Calculations on tetragonal Al3 Ru4 Ti1 in P4/mmm, tetragonal with HSE06 hybrid DFT (remark: doubtful: it includes the strain energy of another functional's geometry) yield a ΔHf of -0.91 eV/atom.